Compound & Space group & Case & Functional & Remark & Result \\
\hline
MoW$_{2}$(010) slab & Fmmm, #69 & 8.9 Å thin film & PBEsol & - & DOS near E$_{F}$ (about ±0.2 eV) 0.840 states/eV per atom \\
GeSiW(100) slab & I4mm, #107 & 9.9 Å thin film & LDA & doubtful: it includes the strain energy of another functional's geometry & surface energy γ 2.64 J m⁻² \\
LiRbS(100) slab & P4/nmm, #129 & 13.1 Å thin film & HSE06@PBE & - & ionization potential 4.54 eV \\
stishovite (SiO2) & P42/mnm & neutral Si vacancy, 24-atom cell & r²SCAN & doubtful: the moment doesn't fit the electron count, so bands are partly filled on this k-mesh & net spin magnetic moment per cell 3.877 μ_B; maximum local spin moment 0.518 μ_B \\